orthorhombic Ir₆NbTi₅ [Immm] by r2SCAN meta-GGA -> R(450 nm) 57 %, R(550 nm) 59 %, R(633 nm) 58 %, R(650 nm) 58 %